Simulation summary

When an ordered substitutional alloy with C occupying 1/8 of the P sites in InP (space group F-43m, cubic) (neutral In₈P₇C supercell, space group F-43m, uniaxial tension along [111], all other stress components relaxed) is calculated with DFT-r2SCAN, the smallest indium–phosphorus separation at maximum stress between atoms that were neighbours at zero strain is 2.56 Å, the longest In-P distance at maximum stress among pairs that are neighbours in the undeformed lattice is 3.04 Å, the smallest indium–carbon separation at maximum stress between atoms that were neighbours at zero strain is 2.25 Å and the longest In-C distance at maximum stress among pairs that are neighbours in the undeformed lattice is 2.41 Å.